DFT results

When wurtzite-stannite CdCu₂GeS₄ is calculated with r²SCAN, the index of refraction for a-polarized light is 2.721, the refractive index for polarisation parallel to the b-axis is 2.821 and the refractive index for light polarized along the c axis is 2.844.

We ran r²SCAN on AgBS2 (R3c) and found that its ordinary index of refraction no (E ⊥ c) is 2.376 and its refractive index for light polarized along the c axis is 2.001.